{"compound": "tantalum hemicarbide", "space_group": "P-3m1, No. 164", "system": "rhenium diffusion via vacancies, on the Ta sublattice, in a pair with one Ta vacancy", "method": "optB86b-vdW on r²SCAN geometries", "remark": "the same calculation in r2SCAN missed its lab check; a structure wasn't relaxed in its final electronic state", "activation energy of diffusion at a fixed vacancy concentration [eV]": 3.58}
{"compound": "Nb4N3", "space_group": "I4/mmm, No. 139", "system": "lanthanum diffusion via vacancies, on the Nb sublattice, in a pair with one Nb vacancy", "method": "PBEsol on r²SCAN geometries", "remark": "the same calculation in r2SCAN missed its lab check", "activation energy of diffusion at a fixed vacancy concentration [eV]": 3.18}
{"compound": "iridium monosilicide", "space_group": "Pnma, No. 62", "system": "silver diffusion via vacancies, substitutional on the Ir site, paired with an Ir vacancy, b < a < c setting", "method": "PBEsol on r²SCAN geometries", "remark": "the same calculation in r2SCAN missed its lab check; an upper bound", "activation energy of diffusion at a fixed vacancy concentration [eV]": 3.10}
{"compound": "MoSi2", "space_group": "I4/mmm", "system": "Ga migration by the vacancy mechanism, on Si's site, paired with a vacancy of Si", "method": "DFT-r2SCAN", "remark": "this method missed its lab check; may not be converged with the cell's size", "activation energy of diffusion at a fixed vacancy concentration [eV]": 0.79}
{"compound": "Ni2Al3", "space_group": "P-3m1, No. 164", "system": "molybdenum diffusion via vacancies, on the Al sublattice, in a pair with one Al vacancy", "method": "optB86b-vdW on r²SCAN geometries", "remark": "the same calculation in r2SCAN missed its lab check", "activation energy of diffusion at a fixed vacancy concentration [eV]": 0.76}
{"compound": "zirconium nitride", "space_group": "Fm-3m, No. 225", "system": "gallium diffusion via vacancies, on the N sublattice, in a pair with one N vacancy", "method": "RPBE on r²SCAN geometries", "remark": "the same calculation in r2SCAN missed its lab check", "activation energy of diffusion at a fixed vacancy concentration [eV]": 2.81}
{"compound": "WC", "space_group": "P-6m2", "system": "In migration by the vacancy mechanism, on C's site, paired with a vacancy of C", "method": "DFT-r2SCAN", "remark": "this method missed its lab check; an upper bound", "activation energy of diffusion at a fixed vacancy concentration [eV]": 2.85}
{"compound": "MoC", "space_group": "P-6m2", "system": "K migration by the vacancy mechanism, on Mo's site, paired with a vacancy of Mo", "method": "optB86b-vdW on r²SCAN geometries", "remark": "the same calculation in r2SCAN missed its lab check", "activation energy of diffusion at a fixed vacancy concentration [eV]": 1.49}
{"compound": "divanadium nitride", "space_group": "P-31m, No. 162", "system": "molybdenum diffusion via vacancies, substituting for V, as a complex with a vacant V site", "method": "RPBE on r²SCAN geometries", "remark": "the same calculation in r2SCAN missed its lab check; a lower path may be missing", "activation energy of diffusion at a fixed vacancy concentration [eV]": 2.36}
{"compound": "titanium disilicide", "space_group": "Cmcm, No. 63", "system": "nickel diffusion via vacancies, Ti-site substitution plus Ti vacancy, a < c < b cell convention", "method": "PBEsol on r²SCAN geometries", "remark": "the same calculation in r2SCAN missed its lab check", "activation energy of diffusion at a fixed vacancy concentration [eV]": 3.52}
{"compound": "ScAl", "space_group": "Pm-3m, No. 221", "system": "silver diffusion via vacancies, on the Sc sublattice, in a pair with one Sc vacancy", "method": "DFT-r2SCAN", "remark": "this method missed its lab check; the whole cell distorts, so it may depend on the cell's size; an upper bound", "activation energy of diffusion at a fixed vacancy concentration [eV]": 1.53}
{"compound": "NbN", "space_group": "P-6m2", "system": "Ir migration by the vacancy mechanism, on N's site, paired with a vacancy of N", "method": "RPBE on r²SCAN geometries", "remark": "the same calculation in r2SCAN missed its lab check", "activation energy of diffusion at a fixed vacancy concentration [eV]": 2.06}